Calculated properties

crystal	system	functional	shortest bond length from Fe to the ligand's O on N [Å]	longest bond length from Fe to the ligand's O on N [Å]	shortest iron–water bond length [Å]	longest Fe–O(aqua) distance [Å]
aqueous [Fe(NH$_2$OH)$_2$(H$_2$O)$_4$]²⁺ ion	octahedral, quintet, ligand bound by 2 O on N, protonated at amine N ×2; ligand, in any protonation state: hydroxylamine	B3LYP-D4/C-PCM with no outer waters	2.041	2.101	2.175	2.274